Calculated properties

With r2SCAN, we obtain for the (010) face of barium copper oxide BaCuO2 [Cmcm, no. 63] an E_vac − E_VBM of 2.5 eV. With r2SCAN, we obtain for the (101) face of orthorhombic NaTaO3 [Pnma, no. 62] an E_vac − E_VBM of 5.6 eV. With r2SCAN, we obtain for the (1-10) face of gadolinium copper oxide Gd3CuO6 [P-1, no. 2] an E_vac − E_VBM of 5.8 eV. With r2SCAN, we obtain for the (011) face of Cu2SiO3 [P212121, no. 19] an E_vac − E_VBM of 5.5 eV. With r2SCAN, we obtain for the (11-2) face of cesium yttrium tungsten oxide CsYW2O8 [C2/c, no. 15] an E_vac − E_VBM of 6.7 eV. Calculations on the (100) face of LiCa4B3N6 [Im-3m, no. 229] with r2SCAN yield an E_vac − E_VBM of 2.4 eV. With r2SCAN, we obtain for the (010) surface of Be2GeSiN4 [Pc] an E_vac − E_VBM of 5.7 eV. Calculations on the (20-1) face of vanadium selenide V5Se4 [C2/m, no. 12] with r2SCAN yield an E_vac − E_VBM of 4.0 eV. With r2SCAN, we obtain for the (11-20) face of ordered Ga0.2Al0.8Sb [R3m, no. 160] an E_vac − E_VBM of 5.0 eV. With r2SCAN, we obtain for the (21-31) face of scandium molybdenum oxide Sc3MoO6 [R-3, no. 148] an E_vac − E_VBM of 3.7 eV. With r2SCAN, we obtain for the (0001) face of strontium ruthenium oxide SrRu2O6 [P-31m, no. 162] an E_vac − E_VBM of 3.5 eV. Calculations on the (110) face of zinc-blende BeSe [F-43m, no. 216] with r2SCAN yield an E_vac − E_VBM of 6.2 eV. With r2SCAN, we obtain for the (30-1) face of ordered CdSiAs0.5P1.5 [C2, no. 5] an E_vac − E_VBM of 5.4 eV. With r2SCAN, we obtain for the (010) face of barium magnesium zinc nitride BaMg40Zn7N32 [Imm2, no. 44] an E_vac − E_VBM of 3.3 eV. Calculations on the (0001) surface of beta-As2Te3 [R-3m] with r²SCAN+D4 yield an E_vac − E_VBM of 5.0 eV. Calculations on the (10-12) face of LaRhTeO6 [P-31c, no. 163] with r2SCAN yield an E_vac − E_VBM of 5.0 eV. With r²SCAN+rVV10, we obtain for the (010) face of PbGeS2 [P21/c, no. 14] an E_vac − E_VBM of 4.9 eV. Calculations on the (20-1) face of Al4GeO8 [C2/m, no. 12] with r2SCAN yield an E_vac − E_VBM of 8.4 eV. Calculations on the (110) surface of chalcopyrite LiInTe2 [I-42d] with r2SCAN yield an E_vac − E_VBM of 5.8 eV. Calculations on the (10-14) face of sodium holmium telluride NaHoTe2 [R-3m, no. 166] with r²SCAN+rVV10 (remark: 4f levels left out) yield an E_vac − E_VBM of 5.1 eV. With r2SCAN, we obtain for the (10-14) surface of CaAl2As2 [R-3m] an E_vac − E_VBM of 3.5 eV. Calculations on the (0001) face of palmierite-type Ba3V2O8 with r²SCAN+rVV10 yield an E_vac − E_VBM of 4.7 eV. Calculations on the (0001) face of Cs3Bi2I6Br3 [P-3m1, no. 164] with r²SCAN+rVV10 yield an E_vac − E_VBM of 6.2 eV. With r2SCAN, we obtain for the (02-21) face of hafnium tin sulfide HfSn15S32 [R-3m, no. 166] an E_vac − E_VBM of 6.0 eV. With r²SCAN+U, we obtain for the (0001) surface of MnZrO3 [R-3] an E_vac − E_VBM of 4.9 eV. Calculations on the (100) face of rock-salt SrPo with r2SCAN yield an E_vac − E_VBM of 4.6 eV. With r2SCAN, we obtain for the (110) face of bismuth gallium oxide Bi3GaO6 [Cmc21, no. 36] an E_vac − E_VBM of 5.6 eV. Calculations on the (0001) face of strontium bismuth selenide Sr3Bi2Se6 [R-3m, no. 166] with r²SCAN+rVV10 yield an E_vac − E_VBM of 6.5 eV. With r2SCAN, we obtain for the (100) face of MgSc16Ge7Se32 [P-43m, no. 215] an E_vac − E_VBM of 5.0 eV. Calculations on the (010) face of Na2SrMnV2O8 [P21/c, no. 14] with r²SCAN+U yield an E_vac − E_VBM of 5.2 eV. Calculations on the (10-14) face of sodium zinc arsenide NaZn4As3 [R-3m, no. 166] with r2SCAN yield an E_vac − E_VBM of 4.0 eV. With r²SCAN+rVV10, we obtain for the (102) surface of AgZn2AlSe4 [I-42m] an E_vac − E_VBM of 5.9 eV.